Computed values

compound  space group  theory  electron mean free path at 300 K [nm]
MgRu$_{2}$P$_{2}$  I4/mmm  phonons alone in PBEsol, at 300 K  7.8
D022 zirconium trialuminide  I4/mmm  phonons alone in PBEsol, at 300 K  14.5
KLu$_{2}$Au$_{3}$  P4/mmm  phonons alone in PBEsol, at 300 K  5.9
YGaH  Cmcm  phonons alone in PBEsol, at 300 K  7.0
HfZrAu  I4mm  phonons alone in PBEsol, at 300 K  7.4
FeB-type YNi  Pnma  phonons alone in PBEsol, at 300 K  4.4
Ti$_{3}$SnC$_{2}$  R3m  phonons alone in PBEsol, at 300 K  17.5
PtAu  R-3m  phonons alone in PBEsol, at 300 K  12.9
LaTh$_{2}$  I4/mmm  phonons alone in PBEsol, at 300 K  2.6
protactinium mononitride (PaN)  Fm-3m  phonons alone in PBEsol, at 300 K  43.7
KRh$_{2}$B$_{2}$  I4/mmm  phonons alone in PBEsol, at 300 K  10.7
HfPdGe  P-62m  phonons alone in PBEsol, at 300 K  6.0
tetragonal yttrium dicarbide  I4/mmm  phonons alone in PBEsol, at 300 K  8.3
KRuP  P4/nmm  phonons alone in PBEsol, at 300 K  14.3
LiGa$_{2}$Al$_{2}$  I4/mmm  phonons alone in PBEsol, at 300 K  16.3
ScIrBi  F-43m  phonons alone in PBEsol, at 300 K  4.4